Calculated properties

When Pd2PtGe2 (Cmc2_1) is calculated with DFT-PBEsol, the D(E) averaged from about 0.2 eV below to about 0.2 eV above EF is 0.354 states/eV per atom.
We ran WC on the (110) surface plane of CuSnSb (F-43m) (6.9 Å film) (remark: doubtful: it includes the strain energy of another functional's geometry) and found that its surface formation energy is 0.53 J m-2.
We ran HSE06+D3(BJ) on a 2D sheet of TaPt2S2Se4 (Cm) (2 layers) and found that its D(E) averaged from about 0.2 eV below to about 0.2 eV above EF is 0.301 states/eV per atom.
We ran HISS on the neutral C interstitial (C_i) in Y4PdS2 (Cmcm) (28-atom cell) and found that its D(E) averaged from about 0.4 eV below to about 0.4 eV above EF is 0.442 states/eV per atom.
When the (10-10) surface plane of Ni2Sn (P6_3/mmc) (11.0 Å film) is calculated with hybrid DFT (HSE06), the work function is 4.72 eV.
We ran hybrid DFT (HSE06) on the (010) surface of Cu2GeSe2Te (Imm2) (11.9 Å film) and found that its calculated electronic band gap is 0.64 eV.
When a Sb atom occupying an Al lattice site (Sb_Al) (site 1 of 3) in MoAl5 (P6_322) (1 in 30) is calculated with DFT (LDA), the D(E) averaged from about 0.4 eV below to about 0.4 eV above EF is 0.234 states/eV per atom.
We ran DFT (LDA) on the (100) surface plane of Ni3Sb (I4/mmm) (3.7 Å film) (remark: doubtful: it includes the strain energy of another functional's geometry) and found that its surface formation energy is 1.99 J m-2.
We ran EAM (force field) on TaCoCuAl (F-43m) and found that its lowest zone-center optical phonon frequency (negative if imaginary) is 173.6 1/cm.
When a Fe substitutional (Fe_Ge) in lonsdaleite Ge (1 in 48) is calculated with DFT-PBEsol, the substitution energy E_sub is 1.81 eV.
We ran PET-OMat-S (machine-learned potential) on RhPt (I41/amd) and found that its volume is 14.8 A^3/atom.
We ran DFT-PBEsol on ordered Hg0.4Zn0.6S0.8Se0.2 (Cm) and found that its lowest zone-center optical phonon frequency (negative if imaginary) is 27.49 1/cm.